- Pt8Ag(0001) surface in P-31m, 13.6 Å film: hybrid DFT (HSE06) (remark: doubtful) DOS within ~0.2 eV of EF 1.043 states/eV per atom
- La12AgAl3 in P4/mmm: HISS DOS within ~0.4 eV of EF 0.976 states/eV per atom
- InGa2N2As in Imm2: DFT (PBEsol) E_f -0.1 eV atom⁻¹
- TiRh6Al5(010) surface in Cmmm, 12.6 Å film: DFT (PBEsol) γ_surf 1.9 J/m2